Simulation summary

- Li2SiTeO6 (#146): r²SCAN+rVV10 G-modulus 51 GPa, modulus of elasticity 133 GPa
- GeTa2O6 (#9): r²SCAN+rVV10 G-modulus 74 GPa, modulus of elasticity 186 GPa
- Ni3SbAs (#62): r2SCAN G-modulus 44 GPa, modulus of elasticity 118 GPa
- niobium molybdenum silicide NbMo5Si2 (#115): r2SCAN G-modulus 138 GPa, modulus of elasticity 350 GPa